compound, system, theory, remark, "Ga 2p3/2 binding energy (referenced to the vacuum level of the adsorbate-free surface, calibrated to one measured line) [eV]"
GaN(10-10) with one NH2 on each surface Ga atom and one H on each surface N atom, "surface Ga atom (bonded to 3 N, and to O of the adsorbate; 1.8 Å below the adsorbate-free surface's top heavy atom) beside reacted atomic O (turned into H2NO (with NH2 from the slab, on Ga)), surface coverage 1.01 nm⁻²", HSE06 ΔSCF on r2SCAN+rVV10 geometries, "its lab check passed, but had no case like this; its calibration, in a metal, may not carry over; other products may be lower", 1121.30
bare β-Ga2O3 (010) surface, "surface Ga atom (bonded to 4 O; 0.5 Å below the adsorbate-free surface's top heavy atom) beside reacted BCl3 (split into BCl2 (on Ga and O) and Cl (on Ga)), surface coverage 0.73 nm⁻²", HSE06 ΔSCF on r2SCAN+rVV10 geometries, "its lab check passed, but had no case like this; the surface is metastable, as it has a lower form; its calibration, in a metal, may not carry over; other products may be lower", 1124.14